First-principles data

crystal & system & theory & remark & result \\
\hline
α-quartz SiO$_2$(10-10) surface with 7.6 vicinal Si-OH groups per nm² & etch step (*O)3Si(OH) + HF(g) + HF(g) → (*O)2SiF(OH) + *OH + HF(g) (HF breaking the Si-O back bond, with a second HF as the proton's relay), lateral cell size: 1.31 nm² & HSE06-D3(BJ)//r2SCAN+rVV10 & - & calculated thin-slab bandgap (before the etch step, surface states included) 7.54 eV; highest occupied orbital energy of the initial slab on the absolute vacuum scale -9.41 eV; lowest unoccupied orbital energy of the initial slab on the absolute vacuum scale -1.87 eV; calculated post-step slab gap (thin slab, incl. surface states, free of gaseous products) 7.52 eV; vacuum-referenced energy of the slab's highest occupied state after reaction and desorption of any volatile product -9.29 eV; slab LUMO energy vs. vacuum after reaction, with any gas-phase product removed -1.78 eV \\
non-crystalline Si$_3$N$_4$ with surface concentrations [NH$_2$] = 4.3 nm⁻² and [NH] = 4.3 nm⁻² & etch step (*N)2SiF2 + HCl(g) → (*N)SiClF2 + *NH (HCl breaking the Si-N back bond; once the site has reacted with 1 HF), reacting Si: initial d(Si-F) = 1.59, 1.60 Å, d(Si-N) = 1.71, 1.73 Å, 1.71 Å bond broken, 1.16 nm² supercell & HSE06-D3(BJ)//r2SCAN+rVV10 & its edge-sharing tetrahedra may be unusually reactive; one patch of a glass that a learned potential made; one site of one small amorphous model; the surface is metastable, as it has a lower form & calculated electronic band gap of the product-adsorbed thin slab, with surface states included 4.56 eV \\
H-covered Si$_{0.5}$Ge$_{0.5}$(100) surface (2×1, 1 H on each dimer atom) & etch step (*Ge)(*Si)Ge(OH)2 + H2O(g) + H2O(g) → (*Ge)Ge(OH)3 + *SiH + H2O(g) (H2O breaking the Ge-Si back bond, with a second H2O as the proton's relay; once the site has reacted with 1 H2O), Ge centre, initial d(Ge–O) = 1.79, 1.80 Å, d(Ge–Si) = 2.40 Å, d(Ge–Ge) = 2.44 Å, breaking the bond initially 2.40 Å long, 1.22 nm² cell & HSE06-D3(BJ)//r2SCAN+rVV10 & its k-points omit Γ, so the gap may be too wide; one random arrangement of the alloy & calculated thin-slab bandgap (before the etch step, surface states included) 2.09 eV; highest occupied orbital energy of the initial slab on the absolute vacuum scale -5.30 eV; lowest unoccupied orbital energy of the initial slab on the absolute vacuum scale -3.21 eV; calculated energy gap E$_g$ of the thin slab with its surface states at the transition state 1.91 eV; calculated post-step slab gap (thin slab, incl. surface states, free of gaseous products) 2.22 eV; vacuum-referenced energy of the slab's highest occupied state after reaction and desorption of any volatile product -5.48 eV \\
clean α-Al$_2$O$_3$(0001) surface & etch step *AlBr + *O + HBr(g) → *AlBr-Br + *O-H (HBr splitting its H-Br bond; once the site has reacted with 1 HBr), lateral cell size: 1.37 nm² & r2SCAN+rVV10 & - & calculated thin-slab bandgap (before the etch step, surface states included) 5.00 eV \\
H-terminated Si(100)-(2×1) (one H per dimer atom) & etch step (*Si)2(*SiH)SiF + HF(g) → (*Si)(*SiH)SiF2 + *SiH (HF breaking the Si-Si back bond; doped with P; P in place of a subsurface Si, two bonds from the site), lateral cell size: 1.18 nm² & r2SCAN+rVV10 & a state is metallic, and so sensitive to the k-mesh; its k-points omit Γ, so the gap may be too wide & calculated thin-slab bandgap (before the etch step, surface states included) 0.00 eV; calculated energy gap E$_g$ of the thin slab with its surface states at the transition state 0.00 eV \\